First-principles data

1. InGaZnO4 (amorphous, low density, 5.53 g/cm³), Ga atom (bonded to 4 O; 3.61 Å from the defect) at an O vacancy (charge +2; the missing O was bonded to 1 Ga and 3 Zn; nearest metals Ga at 2.3 Å, Zn at 2.6 Å, Zn at 3.1 Å, Zn at 3.5 Å and Ga at 3.6 Å): DFT (r2SCAN) (remark: not checked against measurements; a learned potential made the glass; without the cell's charged background, about 0.2 eV higher per unit of positive charge; with the core hole its sign may differ) initial-state Ga 1s core-level binding energy shift relative to the Ga average in the defect-free film 0.44 eV, Ga 1s binding energy shift without final-state effects, relative to the same atom in the absence of the defect 0.44 eV